Calculated properties

compound & symmetry & case & functional & result \\
\hline
PdWV$_{6}$ & Fmmm & - & SOGGA & DOS within ~0.4 eV of E$_{F}$ 0.936 states/eV per atom \\
Sn$_{4}$Mo$_{3}$ReW$_{4}$ & Amm2 & +1.5% biaxial strain in the (100) plane & r2SCAN & DOS within ~0.4 eV of E$_{F}$ 0.406 states/eV per atom; strain energy 8.588 meV per atom; average in-plane normal stress (+ tensile, − compressive) 4.563 GPa \\
Co$_{2}$SeS & P$\bar{3}$m1 & - & PBEsol & DOS within ~0.4 eV of E$_{F}$ 0.916 states/eV per atom \\
Al$_{7}$Co$_{5}$ & Amm2 & +1.5% shear strain between [100] and [010] & r2SCAN & DOS within ~0.4 eV of E$_{F}$ 0.715 states/eV per atom; spin polarisation of the electronic states near the Fermi level -34.10 %; maximum atom-resolved spin moment 1.243 μ_B \\
Pb$_{3}$CdZr$_{5}$ & P6$_{3}$/mcm & +1% biaxial strain in the (0001) plane & HSE06 & DOS within ~0.4 eV of E$_{F}$ 0.591 states/eV per atom \\
TaMn2In & P4/mmm & spins ferromagnetic & LDA & DOS within ~0.4 eV of E$_{F}$ 0.973 states/eV per atom; spin polarisation of the electronic states near the Fermi level -44.38 %; maximum atom-resolved spin moment 1.161 μ_B \\
Sn$_{2}$Si$_{4}$C$_{3}$Ge$_{3}$ & Pmm2 & - & AM05 & DOS within ~0.4 eV of E$_{F}$ 0.055 states/eV per atom \\
Al$_{5}$Ga$_{3}$N$_{7}$As & P3m1 & - & vdW-DF2 & DOS within ~0.4 eV of E$_{F}$ 0.077 states/eV per atom \\
Al$_{5}$Mo & R$\bar{3}$c & - & OFR2 & DOS within ~0.4 eV of E$_{F}$ 0.268 states/eV per atom \\
Co4Pt6Ni2CuAu3 & P1 & - & LDA & DOS within ~0.4 eV of E$_{F}$ 0.997 states/eV per atom; spin polarisation of the electronic states near the Fermi level -52.14 %; maximum atom-resolved spin moment 1.844 μ_B \\
CoIrZrMg & F$\bar{4}$3m & - & PBEsol & DOS within ~0.4 eV of E$_{F}$ 0.489 states/eV per atom \\
La2Ag3Al & Fmmm & - & MS-PBEl & DOS within ~0.4 eV of E$_{F}$ 0.772 states/eV per atom \\